With r2SCAN meta-GGA, we obtain for antiperovskite Mn3HgN (remark: not the ground state) a lowest zone-centre optic mode frequency (negative when imaginary) of 130.5 cm⁻¹. Calculations on TiCu3 (Pmmn) (-1% uniaxial strain along [010]) with r2SCAN meta-GGA yield a lowest zone-centre optic mode frequency (negative when imaginary) of 116.6 cm⁻¹.